Calculated properties

We ran r2SCAN on UThC2 (space group R-3m) (remark: the magnetic order is undecided) and found that its maximum magnetic moment on an individual atom is 0.27 μB, its μ_0M is 0.00 T, its magnitude of the spin polarisation of the Fermi-level density of states is 0.0 % and its energy of the lowest non-ferromagnetic order relative to the ferromagnetic state is -2 meV per magnetic atom.
We ran HSE06 on Zr2LiTe3 (space group R3m) and found that its maximum magnetic moment on an individual atom is 0.14 μB and its μ_0M is 0.01 T.
We ran r2SCAN on Al2Zr3 (space group P4_2/mnm) (remark: the magnetic order is undecided) and found that its maximum magnetic moment on an individual atom is 0.09 μB, its μ_0M is 0.03 T, its magnitude of the spin polarisation of the Fermi-level density of states is 6 % and its energy of the lowest non-ferromagnetic order relative to the ferromagnetic state is 1 meV per magnetic atom.
We ran r2SCAN on PaRuB2 (space group Pnma) (remark: the magnetic order is undecided) and found that its maximum magnetic moment on an individual atom is 0.30 μB, its μ_0M is 0.11 T, its magnitude of the spin polarisation of the Fermi-level density of states is 41 % and its energy of the lowest non-ferromagnetic order relative to the ferromagnetic state is 3 meV per magnetic atom.
We ran r2SCAN on Sn2NiNb4Si (space group I4/mcm) (remark: the magnetic order is undecided) and found that its maximum magnetic moment on an individual atom is 0.25 μB, its μ_0M is 0.02 T, its magnitude of the spin polarisation of the Fermi-level density of states is 17 % and its energy of the lowest non-ferromagnetic order relative to the ferromagnetic state is 1 meV per magnetic atom.
When CrMnBiTe4 (space group R3m) is calculated with r2SCAN+rVV10, the maximum magnetic moment on an individual atom is 4.40 μB, the μ_0M is 0.47 T, the magnitude of the spin polarisation of the Fermi-level density of states is 91 % and the energy of the lowest non-ferromagnetic order relative to the ferromagnetic state is 9 meV per magnetic atom.
When FeZr3 (space group C2/m) is calculated with r2SCAN, the maximum magnetic moment on an individual atom is 1.71 μB, the μ_0M is 0.00 T, the magnitude of the spin polarisation of the Fermi-level density of states is 0.0 % and the energy of the lowest non-ferromagnetic order relative to the ferromagnetic state is -18 meV per magnetic atom.
We ran r2SCAN+rVV10 on YZrSb (space group I4/mmm) (remark: the magnetic order is undecided) and found that its maximum magnetic moment on an individual atom is 0.08 μB, its μ_0M is 0.05 T, its magnitude of the spin polarisation of the Fermi-level density of states is 21 % and its energy of the lowest non-ferromagnetic order relative to the ferromagnetic state is 0.0 meV per magnetic atom.
We ran r2SCAN on Ir3Fe (space group P4/mmm) and found that its maximum magnetic moment on an individual atom is 3.05 μB, its μ_0M is 0.00 T, its magnitude of the spin polarisation of the Fermi-level density of states is 0.0 % and its energy of the lowest non-ferromagnetic order relative to the ferromagnetic state is -73 meV per magnetic atom.
We ran r2SCAN+U on LiCo2FeO4 (space group I-42m) and found that its maximum magnetic moment on an individual atom is 3.71 μB, its μ_0M is 0.13 T and its energy of the lowest non-ferromagnetic order relative to the ferromagnetic state is -140 meV per magnetic atom.
We ran r2SCAN on Gd2FeH6 (space group Fm-3m) and found that its maximum magnetic moment on an individual atom is 7.08 μB, its μ_0M is 2.17 T, its magnitude of the spin polarisation of the Fermi-level density of states is 100 % and its energy of the lowest non-ferromagnetic order relative to the ferromagnetic state is 52 meV per magnetic atom.
We ran r2SCAN on NiFeMn4 (space group P4/mmm) and found that its maximum magnetic moment on an individual atom is 3.65 μB, its μ_0M is 0.12 T, its magnitude of the spin polarisation of the Fermi-level density of states is 19 % and its energy of the lowest non-ferromagnetic order relative to the ferromagnetic state is -158 meV per magnetic atom.
When KNiO2 (space group I-42d) is calculated with r2SCAN+U, the maximum magnetic moment on an individual atom is 1.81 μB, the μ_0M is 0.00 T and the energy of the lowest non-ferromagnetic order relative to the ferromagnetic state is -175 meV per magnetic atom.
When TiPbS2 (space group R-3m) is calculated with r2SCAN (remark: the magnetic order is undecided), the maximum magnetic moment on an individual atom is 0.38 μB, the μ_0M is 0.07 T, the magnitude of the spin polarisation of the Fermi-level density of states is 29 % and the energy of the lowest non-ferromagnetic order relative to the ferromagnetic state is 1 meV per magnetic atom.
We ran r2SCAN on NiYbC2 (space group Amm2) (remark: the magnetic order is undecided) and found that its maximum magnetic moment on an individual atom is 0.33 μB, its μ_0M is 0.09 T, its magnitude of the spin polarisation of the Fermi-level density of states is 83 % and its energy of the lowest non-ferromagnetic order relative to the ferromagnetic state is 0.0 meV per magnetic atom.
When AlCo2LiO4 (space group Pc) is calculated with r2SCAN+U, the maximum magnetic moment on an individual atom is 2.49 μB, the μ_0M is 0.00 T and the energy of the lowest non-ferromagnetic order relative to the ferromagnetic state is -28 meV per magnetic atom.
When Co4LuLa (space group F-43m) is calculated with r2SCAN (remark: the magnetic order is undecided), the maximum magnetic moment on an individual atom is 1.39 μB, the μ_0M is 0.49 T, the magnitude of the spin polarisation of the Fermi-level density of states is 86 % and the energy of the lowest non-ferromagnetic order relative to the ferromagnetic state is 4 meV per magnetic atom.
When Cs4MnZr2Cl12 (space group P3m1) is calculated with r2SCAN+rVV10 (remark: the magnetic order is undecided), the maximum magnetic moment on an individual atom is 4.24 μB, the μ_0M is 0.00 T and the energy of the lowest non-ferromagnetic order relative to the ferromagnetic state is -1 meV per magnetic atom.
We ran r2SCAN on SnFeSe2 (space group Pmmn) and found that its maximum magnetic moment on an individual atom is 3.16 μB, its μ_0M is 0.00 T and its energy of the lowest non-ferromagnetic order relative to the ferromagnetic state is -274 meV per magnetic atom.
When BeCoNb4 (space group F-43m) is calculated with r2SCAN, the maximum magnetic moment on an individual atom is 1.17 μB, the μ_0M is 0.17 T, the magnitude of the spin polarisation of the Fermi-level density of states is 5 % and the energy of the lowest non-ferromagnetic order relative to the ferromagnetic state is 5 meV per magnetic atom.
We ran r2SCAN+rVV10 on CrSCl (space group F-43m) and found that its maximum magnetic moment on an individual atom is 2.79 μB, its μ_0M is 0.00 T and its energy of the lowest non-ferromagnetic order relative to the ferromagnetic state is -4 meV per magnetic atom.
We ran r2SCAN+rVV10 on MnBr3 (space group P-1) and found that its maximum magnetic moment on an individual atom is 3.73 μB, its μ_0M is 0.00 T and its energy of the lowest non-ferromagnetic order relative to the ferromagnetic state is -25 meV per magnetic atom.
When Fe6GeSi (space group P-6m2) is calculated with r2SCAN, the maximum magnetic moment on an individual atom is 2.60 μB, the μ_0M is 1.82 T, the magnitude of the spin polarisation of the Fermi-level density of states is 24 % and the energy of the lowest non-ferromagnetic order relative to the ferromagnetic state is 65 meV per magnetic atom.
We ran r2SCAN on Lu4YB2N2 (space group P-3m1) (remark: the magnetic order is undecided) and found that its maximum magnetic moment on an individual atom is 0.38 μB, its μ_0M is 0.10 T, its magnitude of the spin polarisation of the Fermi-level density of states is 46 % and its energy of the lowest non-ferromagnetic order relative to the ferromagnetic state is 1 meV per magnetic atom.
We ran r2SCAN on RhTi2H2 (space group I4/mmm) (remark: the magnetic order is undecided) and found that its maximum magnetic moment on an individual atom is 0.16 μB, its μ_0M is 0.15 T, its magnitude of the spin polarisation of the Fermi-level density of states is 24 % and its energy of the lowest non-ferromagnetic order relative to the ferromagnetic state is 3 meV per magnetic atom.
When MnNiLa2O6 (space group I4/m) is calculated with r2SCAN+U, the maximum magnetic moment on an individual atom is 2.73 μB, the μ_0M is 0.50 T and the energy of the lowest non-ferromagnetic order relative to the ferromagnetic state is 29 meV per magnetic atom. As measured, MnNiLa2O6 (double perovskite) has an ordered moment of 3 μB (ceramic, for Mn, neutron diffraction). As measured, MnNiLa2O6 (double perovskite, P21/c) has a saturation moment per atom of 0.496 μB (ceramic, low temperature).
When Al20Mn2Th (space group Fd-3m) is calculated with r2SCAN (remark: the magnetic order is undecided), the maximum magnetic moment on an individual atom is 2.57 μB, the μ_0M is 0.15 T and the magnitude of the spin polarisation of the Fermi-level density of states is 22 %.
We ran r2SCAN on OsV2Li (space group Fm-3m) and found that its maximum magnetic moment on an individual atom is 1.33 μB, its μ_0M is 0.00 T, its magnitude of the spin polarisation of the Fermi-level density of states is 0.0 % and its energy of the lowest non-ferromagnetic order relative to the ferromagnetic state is -21.1 meV per magnetic atom.
When NpHS (space group P-6m2) is calculated with r2SCAN, the maximum magnetic moment on an individual atom is 3.20 μB, the μ_0M is 0.00 T and the energy of the lowest non-ferromagnetic order relative to the ferromagnetic state is -214 meV per magnetic atom.
We ran r2SCAN+U on MoLi3F6 (space group R32) and found that its maximum magnetic moment on an individual atom is 1.61 μB, its μ_0M is 0.00 T and its energy of the lowest non-ferromagnetic order relative to the ferromagnetic state is -92 meV per magnetic atom.
We ran r2SCAN on AuIrLi2 (space group Imm2) and found that its maximum magnetic moment on an individual atom is 0.45 μB, its μ_0M is 0.09 T, its magnitude of the spin polarisation of the Fermi-level density of states is 2 % and its energy of the lowest non-ferromagnetic order relative to the ferromagnetic state is 7.9 meV per magnetic atom.
We ran r2SCAN on InHoNdLi (space group F-43m) (remark: 4f moments left out; the magnetic order is undecided) and found that its maximum magnetic moment on an individual atom is 0.08 μB, its μ_0M is 0.03 T, its magnitude of the spin polarisation of the Fermi-level density of states is 4 % and its energy of the lowest non-ferromagnetic order relative to the ferromagnetic state is 0.0 meV per magnetic atom.